Computed values

[PBE] KNi2P2 [I4/mmm], (001) surface, no spin: workfunction = 1.04 eV
[r2SCAN] MgAu9 (001) [P2/m, No. 10]: workfunction = 5.14 eV
[r2SCAN] Ni3Cu2Be4Zn2 (001) [I4/mmm, No. 139], NSP calculation: workfunction = 4.54 eV
[r2SCAN+rVV10] CsTi3Bi5 (0001) [P6/mmm, No. 191]: workfunction = 2.41 eV
[r2SCAN+rVV10] La2NiSb (001) [Pnma, No. 62]: workfunction = 2.82 eV
[r2SCAN+rVV10] LaPdAs (10-12) [P63/mmc, No. 194]: workfunction = 3.38 eV
[r2SCAN] Zr5CuSn3 (10-12) [P63/mcm, No. 193]: workfunction = 4.01 eV
[r2SCAN] LaAlGe [I41md], (110) surface: workfunction = 3.51 eV
[r2SCAN] ScMo3 [Pm-3n], (211) surface: workfunction = 3.62 eV
[r2SCAN+rVV10] Ba2ThN2 (0001) [P-3m1, No. 164]: workfunction = 3.30 eV
[r2SCAN+rVV10] Hf2P3Se [P4/nmm], (001) surface: workfunction = 4.46 eV
[PBE] Pt3Cd (010) [Cmmm, No. 65]: workfunction = 4.81 eV
[PBE] dinickel boride (211) [I4/mcm, No. 140], NSP calculation: workfunction = 5.17 eV
[r2SCAN+rVV10] Pt2Pb3 (01-12) [P-3m1, No. 164]: workfunction = 3.99 eV
[r2SCAN] copper diselenide (010) [Pnnm, No. 58]: workfunction = 5.20 eV
[r2SCAN] HfV2Ga4 (101) [I4/mmm, No. 139]: workfunction = 4.68 eV
[PBE] YScPd2 (111) [Fm-3m, No. 225]: workfunction = 3.20 eV
[r2SCAN] Hf2Pt5Au (10-10) [P-62m, No. 189]: workfunction = 4.92 eV
[r2SCAN+rVV10] rock-salt LaS [Fm-3m], (100) surface: workfunction = 2.13 eV [lab value: LaS (phase not stated): work function 4.15 eV (1700 K, thermionic emission)]
[PBE] LaPd (110) [Pm-3m, No. 221]: workfunction = 2.66 eV
[PBE] LaRu2Si2 (001) [I4/mmm, No. 139]: workfunction = 2.13 eV
[r2SCAN+rVV10] LaRhH (111) [Cmcm, No. 63]: workfunction = 2.47 eV
[r2SCAN] RhPtGe (001) [Pnma, No. 62]: workfunction = 4.83 eV
[PBE] CrB-type ThRh (111): workfunction = 3.38 eV